DD-PBE0 on HSE06 geometries gives N substituting for O (NO) in α-alumina (R-3c) (charge 0, spin 1/2, about C2 symmetry, nucleus: Al with 5 O at 1.86 to 2.00 Å and 1 N at 1.89 Å, 1.89 Å from the atom with the most spin, mean of 2 alike) (remark: the isotropic part lacks core polarization) an a_iso(²⁷Al) of -20.9 MHz and a ²⁷Al anisotropic hyperfine constant b (A∥ = a + 2b) of 1.71 MHz.
r2SCAN on HSE06 geometries gives Si substituting for N (SiN) in aluminum nitride (charge +2, spin 3/2, about C3v symmetry, nucleus: Al with 4 N at 1.86 to 2.11 Å, 1 Si at 2.42 Å and 3 Al at 2.61 Å, 2.42 Å from the atom with the most spin) (remark: the isotropic part lacks core polarization) an a_iso(²⁷Al) of -12.8 MHz and a ²⁷Al anisotropic hyperfine constant b (A∥ = a + 2b) of 2.85 MHz.